At the PBEsol ΔSCF on r2SCAN+rVV10 geometries level, a C atom (bonded to 2 H, C and Zn; one of 2 alike) of intact adsorbed ZnEt2 on clean Cu(111) (adsorbed at a surface density of 0.67 × 10¹⁴ per cm²) (remark: its lab check passed, but had no case like this; at best metastable, as a reacted form is lower) shows a core-level C 1s binding energy (from the Fermi level, calibrated to one measured line) of 283.08 eV. According to harmonic transition-state theory on rev-vdW-DF2, the reaction SiH3CH3* → CH3* + SiH3* on the Co/Si termination of CoSi(100) precovered by Cp at 1.9 per nm² (supercell area of 1.56 nm²) (remark: this method missed its lab check on clean surfaces' barriers) has a log10 of the backward rate constant in s⁻¹ (300 °C, per site at unit coverages) of 3.2 and a log10 of the reaction probability per collision from the gas (300 °C, if the layer doesn't block it) of -2.6. According to LAK on r2SCAN geometries, an O atom (neighbours Ga at 1.86 Å (which has 4 O), Ga at 1.91 Å (4 O), Ga at 2.06 Å (4 O); 5.71 Å from the defect) at an O vacancy holding one H (charge 0; as H on metal; the missing O was bonded to 3 Ga; nearest metals Ga at 1.5 Å, Ga at 2.0 Å, Ga at 3.0 Å, Ga at 3.2 Å and Ga at 3.3 Å) in a-Ga2O3 (remark: not checked against measurements; a learned potential made the glass; this form is never the stable one in HSE06) has an isotropic ¹⁷O hyperfine coupling of -187 MHz, a principal ¹⁷O hyperfine value (smallest in size) of -174 MHz, a principal ¹⁷O hyperfine value (middle in size) of -175 MHz and a principal ¹⁷O hyperfine value (largest in size) of -212 MHz. At the RPBE//r2SCAN+rVV10 level, the etch step (*Cl)(*PCl)InCl2 → the surface without it + InCl3(g) (InCl3 leaving; once the site has reacted with 3 Cl2) on clean InP(110) slab (1.47 nm² supercell) (remark: not checked against measurements) shows a reaction energy (to the separated products) of 0.56 eV and a desorption energy of the gaseous product of 0.56 eV.